Simulation summary

crystal & space group & theory & electron effective mass m* [mₑ] \\
\hline
K$_{2}$CeHgS$_{4}$ & #10 & r2SCAN+rVV10 & 42.00 \\
K$_{2}$Li$_{2}$SnTe$_{4}$ & #42 & r2SCAN+rVV10 & 0.50 \\
LiZnNiF$_{6}$ & #102 & r2SCAN+U & 2.90 \\
LiTlPb2Cl6 & R3 & r2SCAN+rVV10 & 1.50 \\
AgGa$_{5}$S$_{8}$ & #111 & r²SCAN & 0.27 \\
NaLa2AlS5 & Cmc21 & r²SCAN & 0.79 \\
Cd$_{2}$Mn$_{3}$O$_{8}$ & #12 & r2SCAN+U & 1.60 \\
C$_{4}$H$_{22}$Cl$_{3}$O$_{10}$Pr & #2 & r2SCAN+rVV10 & 0.67 \\
Al$_{2}$P$_{4}$S$_{13}$ & #2 & r2SCAN+rVV10 & 3.70 \\
LiInVCl6 & P-31c & r2SCAN+U & 1.30 \\
TlCoSbF6 & P3 & r2SCAN+U & 34.00 \\
RbLuCoO$_{3}$ & #63 & r2SCAN+U & 3.50 \\
K2Ag2TiS4 & P42/mcm & r2SCAN+rVV10 & 1.30 \\
K$_{2}$HgSnI$_{4}$ & #12 & r2SCAN+rVV10 & 0.67 \\
ordered AgBiSe$_{0.5}$S$_{1.5}$ & #44 & r²SCAN & 0.15 \\
AlAsS$_{4}$ & #82 & r2SCAN+rVV10 & 0.70 \\
Tl5PuSe4 & C2/m & r2SCAN+rVV10 & 0.33 \\
LaCeO2Te & I4mm & r²SCAN & 2.00 \\
TlLaBr4 & C2/c & r2SCAN+rVV10 & 20.00 \\
RbMg$_{4}$As$_{2}$P & #123 & r2SCAN+rVV10 & 0.39 \\
thallium(I) borohydride & #216 & r²SCAN & 1.10 \\
C12H18Cd3N12O2S4 & P-1 & r2SCAN+rVV10 & 2.30 \\
Cs$_{2}$Cu$_{2}$PaSe$_{4}$ & #12 & r2SCAN+rVV10 & 1.30 \\
BaMoCl$_{6}$ & #148 & r2SCAN+U+rVV10 & 1.50 \\